At the LAK on r²SCAN geometries level, a Ga atom (bonded to 5 O; 3.38 Å from the defect) at an O vacancy holding one H (charge +1; as H on metal; the missing O was bonded to 2 In and 2 Ga; nearest metals Ga at 1.8 Å, Ga at 2.6 Å, In at 2.7 Å, Ga at 3.5 Å and Ga at 3.5 Å) in amorphous indium-gallium oxide (2:1 In:Ga) (remark: such values missed their lab check; a learned potential made the glass; includes a lasting rearrangement of the glass) shows a ⁷¹Ga NMR quadrupolar coupling parameter C_Q of -15.4 MHz.

According to DD-r²SCAN, Mg on Zn's site next to a vacancy of In in InGaZnO4 (P2/m) (with its cations ordered, on the In site with 6 O neighbours at a mean 2.19 Å, net spin 1 μB at charge 0 and 2 μB at charge -1, in a metastable form at charge 0) (remark: the same atoms are lower as another defect; may be a broken-symmetry spin state; the pair isn't bound at some charges; such values missed their lab check) has a vertical transition energy for radiative electron capture, initial charge state 0 of 2.31 eV and a vertical photoionisation energy for hole release from charge state 0 of 1.77 eV.

According to ωB97M-V//ωB97X-D3(BJ), the gas-phase dissociation CoCp(py) → CoCp + pyridine (py: pyridine) (remark: not checked against measurements) has a BDE(0 K) of 1.37 eV.

At the rev-vdW-DF2 level, the splitting of surface-bound N2H4 into 2 surface-bound NH2 fragments on the (321) face of molybdenum already carrying 3.0 (CH3)3CN per square nanometer (in-plane cell area 1.67 nm²) (remark: not checked against measurements; the layer has a lower arrangement that the search missed; the search may have missed a lower arrangement of the layer) shows a Δ_rE for separately adsorbed species of -3.32 eV.

At the DD-PBE0 on HSE06 geometries level, the Si_Hf–La_Hf center in HZO (Pc) (polar orthorhombic polymorph, (001) planes occupied alternately by hafnium and zirconium, defect with net charge 0, electron spin 1/2 and symmetry close to C1) (remark: a lower, rearranged state exists) shows a sum of Hf atomic spin populations of -0.01 electrons, a sum of La atomic spin populations of 0.01 electrons, a sum of O atomic spin populations of 1.01 electrons, a sum of Si atomic spin populations of 0.00 electrons and a sum of Zr atomic spin populations of -0.01 electrons.

At the r²SCAN molecular dynamics level, the recoil ejection of SiF3 from the surface of Si0.5Ge0.5(100)(2×1) with one H at each end of every dimer, after taking up 4.9 × 10¹⁴ HF/cm² (kick along the outward normal to the group SiF3 as a whole, which has 1 Si-Ge bond to the surface and whose Si lies 1.44 Å below the highest atom, 1.22 nm² cell at 0 K, one trajectory after a recoil of 4.797 eV, the departing fragment being the kicked atoms with any ligands that hung on them, less any that have broken away) (remark: may be off, as the trajectory didn't conserve energy well) shows a vertical rise of the escaping fragment at 170.8 fs of 3.51 Å and a vertical rise of the escaping fragment at 227.8 fs of 4.00 Å.

According to RPBE, interstitial F at the coincidence interface of B20 CoSi(001) with TiN(001) (1 solute per 0.77 nm², 4:9 surface unit cell match, twist angle 0°, TiN strain -2.4% and -2.4%) (remark: the same calculation in r2SCAN missed its lab check; an idealized interface, with no sites tried inside the TiN; the interface was relaxed in a higher electronic state; the host has moments that may be an artifact) has a Rice-Wang embrittlement energy per solute atom, signed negative for embrittlers and positive for cohesion enhancers, solute ending up on the CoSi fracture surface of -2.09 eV.

According to G0W0@ωB97X-D3(BJ)//ωB97X-D3(BJ), gaseous GaBr3 (name: gallium tribromide) (remark: not checked against measurements) has a vertical ionization energy from occupied level 8 (counted from the HOMO, degenerate levels as one) of 24.8 eV, a vertical ionization energy from occupied level 9 (counted from the HOMO, degenerate levels as one) of 28.2 eV and a vertical ionization energy from occupied level 10 (counted from the HOMO, degenerate levels as one) of 28.2 eV.

At the ωB97M-V/C-PCM//B3LYP-D4 with no outer waters and a literature proton hydration energy level, the aqueous half-reaction [Cu(C6H6NO6)(H2O)2]⁻ + e⁻ ⇌ [Cu(C6H6NO6)(H2O)]²⁻ + H2O (ligand, in any protonation state: nitrilotriacetate) (remark: the same calculation in ωB97M-V/SMD missed its lab check) shows a standard-state reduction potential referenced to SHE of -0.36 V.

According to DFT-HSE06, the Zr_Al–F_O center in α-aluminum oxide (R-3c) (charge -1, spin 1/2, about C1 symmetry, nucleus: Zr with 5 O at 2.06 to 2.37 Å and 1 F at 2.11 Å, part of the defect and with the most spin) (remark: hardly checked against measurements for such a metal; much of the isotropic part may be the PAW potential's error; the isotropic part is numerically unsure by about 3 MHz; the orbital term is left out, and may be large; the isotropic part lacks core polarization) has a ⁹¹Zr principal hyperfine coupling constant of smallest magnitude of 5.61 MHz, an A(⁹¹Zr) principal value (middle in magnitude) of 26.8 MHz and a ⁹¹Zr hyperfine interaction tensor eigenvalue of greatest magnitude of 83.5 MHz.

At the r²SCAN+rVV10 level, the etch step (*Si)2(*SiF)SiF + F(g) → (*Si)2SiF2 + *SiF• (F• breaking the Si-Si dimer bond; biaxially strained by -2%) on Si(100)-(2×1), with one F on each dimer atom (1.14 nm² cell) (remark: not checked against measurements) shows a reaction energy ΔE_r (product relative to isolated reactants) of -3.99 eV.

At the DFT-r2SCAN level, one Ag interstitial in hydrogenated amorphous silicon carbide, a-SiC:H, at 42% H (charge state 0, averaged over cells) (remark: the glass is a bond-switching model; charge or spin leaves the guest in some cells) shows a M_tot (migration transition state) of 1 μ_B, a distance from Ag to its nearest atom at the transition state of migration of 1.96 Å and a network deformation energy of the glass in the activated state of the diffusion hop of 0.74 eV.

At the rev-vdW-DF2//r²SCAN+rVV10 level, the etch step *GaF2 + HCl(g) → *GaF2-Cl + H (on 1 N), where Cl is shared with Ga and Ga (HCl splitting its H-Cl bond) on 3/4-ML F-covered GaN(0001) (ML = one F per top Ga) (surface area of 1.05 nm² per cell) (remark: not checked against measurements; other bonds change too; the polar slab has an unscreened field) shows a ΔE from the separated reactants to the product of -0.83 eV.

According to HSE06-D3(BJ)//r²SCAN+rVV10, the etch step CH2F2(g) → CH2F (on 1 O) + F (on 1 Ge) (CH2F2 breaking its C-F bond) on GeO2(110) (rutile, P4_2/mnm, clean surface) (simulation cell of 1.07 nm²) (remark: sensitive to the slab's thickness) has a calculated electronic band gap of the thin slab prior to the step, with surface states included of 3.49 eV, an E_HOMO (slab, before reaction, vs. vacuum) of -9.17 eV, a lowest unoccupied level of the slab relative to the vacuum level before reaction of -5.68 eV, a calculated transition-state bandgap of the thin slab with surface states of 3.55 eV and a calculated E_gap (thin slab, incl. surface states, products adsorbed) of 3.56 eV.

According to PBE0-D3(BJ)/SMD//B3LYP-D4 with 12 explicit outer waters, the loss of H⁺ from [Pt(C2H7NO)(H2O)2]²⁺ to form [Pt(C2H6NO)(H2O)2]⁺ in aqueous solution (ligand, in any protonation state: ethanolamine) (remark: the same calculation in ωB97M-V/SMD missed its lab check; the method's mean absolute error on like measurements is 2.2 log units) has an ionisation constant pKa at 25 °C of 1.7.

At the PBE0-D3(BJ)//ωB97X-D3(BJ) level, the gas-phase abstraction Cu(hfac)(vtms) + CH3 → Cu(Si(CH2)(CH3)2(CHCH2))(hfac) + CH4 (hfac: hexafluoroacetylacetonate, vtms: vinyltrimethylsilane, SiC5H12) (remark: the same calculation in ωB97M-V missed its lab check on activation energies) shows a Δ‡H at 298 K (doublet PES, referenced to separated reactants) of 29.5 kJ mol⁻¹.